DFT results

At the r2SCAN+rVV10 level, a Cl atom (bonded to Hf; one of 2 alike) of intact adsorbed HfCl4 on pristine (10-10) facet of β-phase Si3N4 (adsorbed at a surface density of 0.76 × 10¹⁴ per cm²) (remark: partly dissociated, with a bond stretched by over 18%; at best metastable, as a reacted form is lower) shows a length of the Cl–Hf bond of 2.31 angstrom and a height relative to the topmost heavy atom of the surface before adsorption of 2.7 angstrom.
At the r2SCAN+rVV10 level, a Cl atom (in Cl4Hf; bonded to Hf, and to Ga of the surface; accepting an H bond from N) of reacted HfCl4 (turned into Cl4FHf (with F from the slab, on F and Ga)) on GaN(10-10), with one F on each top Ga and one H on each top N (coverage 1.01 per nm²) (remark: other products may be lower) shows a length of the Cl–Hf bond of 2.89 angstrom, a Cl–Ga(surf) bond length of 2.19 angstrom, an acceptor···H separation in the H bond accepted from N–H of 2.47 angstrom and a height relative to the topmost heavy atom of the surface before adsorption of 0.5 angstrom.